{"compound": "clean ruthenium (0001) surface", "system": "reaction RuCp2 → C10H9Ru* + H* (by C-H scission; RuCp2 = bis(cyclopentadienyl)ruthenium) at a full inhibitor layer of ethanol (bound by EtOH → C2H5O* + ½ H2; 5.7 per nm²), 1.57 nm² surface unit cell, gas-phase pressure of 10 Pa", "method": "transition-state theory on r2SCAN+rVV10", "remark": "not checked against measurements; an unconfirmed saddle; the inhibitors move aside, over an unknown barrier; with estimated vibrations", "Arrhenius activation energy of the reaction from the adsorbed state (250 °C) [eV]": 0.81, "log10 of the prefactor of the reaction from the adsorbed state in s⁻¹ (250 °C)": 12.1, "log10 of the rate constant of the reaction from the adsorbed state in s⁻¹ (250 °C)": 4.3}